DFT results

r2SCAN linear response gives ScFe6Al6 (space group Immm) (transition: Curie) a Weiss constant θ from linear-response J_ij of 865 K.